Computed values

Crystal, Space group, Case, Method, Surface energy [J/m2]
WTa2, Fmmm, "(010) surface, 11.5 Å film", GGA-PBEsol, 2.88